Simulation summary

According to HSE06 hybrid DFT, K2AlH5 in P4/mmm has a bulk modulus K of 21 GPa. According to MACE-MPA-0 (machine-learned potential), Sn2Cd3Hg3Se2Te6 in P1, No. 1 has a bulk modulus K of 22 GPa. At the DFT (PBEsol) level, RbZn2Cl5 in C2 shows a bulk modulus K of 8 GPa. At the PET-OMat-S (machine-learned potential) level, CrSn4C5 in P3m1, No. 156 shows a bulk modulus K of 128 GPa. According to r2SCAN meta-GGA, Sr2ZrPbO6 in C2/m, No. 12 has a bulk modulus K of 146 GPa. According to r2SCAN meta-GGA, cadmium indate in P-42m, No. 111 has a bulk modulus K of 72 GPa. At the MACE-MPA-0 (machine-learned potential) level, HfGaB4 in Immm, No. 71 shows a bulk modulus K of 190 GPa. At the PET-OMAD-S (machine-learned potential) level, Zr2V2C3 in R3m shows a bulk modulus K of 183 GPa. At the DFT (PBEsol) level, MnCu2 in Immm, No. 71 shows a bulk modulus K of 146 GPa. At the MACE-MPA-0 (machine-learned potential) level, PtCoAl in Pnma, No. 62 shows a bulk modulus K of 184 GPa. According to HSE06 hybrid DFT, Ir2Te in P63/mmc, No. 194 has a bulk modulus K of 209 GPa. According to DFT (PBEsol), TiBi in P213 (on the lattice of ZrBi) has a bulk modulus K of 52 GPa. At the DFT (PBEsol) level, Eu2Pd2Ag in C2/c, No. 15 shows a bulk modulus K of 71 GPa. According to r2SCAN meta-GGA, Hf4GaGeB2 in P-6m2, No. 187 has a bulk modulus K of 124 GPa. At the DFT (PBEsol) level, Cu5AgSe in P4/mmm, No. 123 shows a bulk modulus K of 123 GPa. According to MACE-MPA-0 (machine-learned potential), FeIr2Zn in P4/mmm, No. 123 (remark: not the ground state) has a bulk modulus K of 219 GPa. According to SevenNet-0 (machine-learned potential), AgAu3O4 in P1, No. 1 has a bulk modulus K of 40 GPa. At the MACE-MPA-0 (machine-learned potential) level, Pt3PdNi4 in Pmm2, No. 25 shows a bulk modulus K of 211 GPa. At the DFT (PBEsol) level, Al3B3P4As2 in P3m1, No. 156 shows a bulk modulus K of 101 GPa. At the PET-OMat-S (machine-learned potential) level, NiTeO in P4/nmm, No. 129 (remark: doubtful: it relaxed to a cell whose proportions differ from the given one's by over 8%) shows a bulk modulus K of 57 GPa. At the PET-OMat-S (machine-learned potential) level, Y5S6 in C2/m, No. 12 shows a bulk modulus K of 70 GPa. At the PET-OMat-S (machine-learned potential) level, PtFeP2 in P21/m, No. 11 shows a bulk modulus K of 180 GPa. According to DFT (PBEsol), SrAgAl in P-62m, No. 189 (using the SrAgIn cell parameters) has a bulk modulus K of 30 GPa. At the MACE-MPA-0 (machine-learned potential) level, Hf4MoWPb2 in P4/mmm, No. 123 (remark: doubtful: it relaxed to a cell whose proportions differ from the given one's by over 8%) shows a bulk modulus K of 109 GPa. According to PET-OMAD-S (machine-learned potential), IrRh6In in P4/mmm, No. 123 has a bulk modulus K of 255 GPa. At the PET-OMat-S (machine-learned potential) level, LaMn2Si2N in Cmmm, No. 65 shows a bulk modulus K of 129 GPa. At the DFT (PBEsol) level, HfAu4Zn in F-43m (on the lattice of HfCu4Zn) shows a bulk modulus K of 638 GPa. At the MACE-MPA-0 (machine-learned potential) level, WMoCo6 in P-6m2, No. 187 shows a bulk modulus K of 260 GPa. According to MACE-MPA-0 (machine-learned potential), Mn3Pd in Imm2, No. 44 has a bulk modulus K of 91 GPa. According to r2SCAN meta-GGA, Nb8Re in I4/mmm, No. 139 has a bulk modulus K of 193 GPa. According to EAM (force field), Co5Cu in P-6m2, No. 187 has a bulk modulus K of 172 GPa. At the PET-OMat-S (machine-learned potential) level, Cs4Mg2SnSi in Amm2, No. 38 shows a bulk modulus K of 11 GPa.